## Y$_5$TeSe$_5$ (#12)
OFR2 results
remark: doubtful: it includes the strain energy of another functional's geometry
enthalpy of formation: -1.89 eV/atom